{"compound": "tungstenite (tungsten(IV) sulfide)", "space_group": "P6₃/mmc, No. 194", "system": "nearest-neighbor C_S–C_S pair, 2H polytype, at the measured lattice, charge -2, D3h symmetry, local vibrational mode: the 3rd highest of 5, shared by the defect's C and C", "method": "PBEsol", "harmonic wavenumber [cm-1]": 673}
{"compound": "otherwise H-saturated Si(110) surface", "system": "loss peak (mostly the Si-H stretch of SiH bonded to three Si; the lower in wavenumber of 2 such) in the infrared difference spectrum (after less before, reacting groups only, field normal to the surface, 20 cm-1 line width) of the step SiCl4(g) → SiCl3* + Cl* (at two bonded surface atoms (bare Si and bare Si)), 1.3 nm² cell", "method": "r²SCAN+rVV10", "remark": "the product may have lower forms", "harmonic wavenumber [cm-1]": 2140}